Simulation summary

[HSE06-D3(BJ)//r²SCAN+rVV10] NiCl2(10-14) + 1 NiCl2 unit, reaction Ni* + 2 Cl* → NiCl2(g) at the added Ni atom (originally bonded to 4 Cl), simulation cell with a 1.44 nm² cross-section parallel to the surface (remark: not checked against measurements): desorption energy of the volatile etch product = 1.48 eV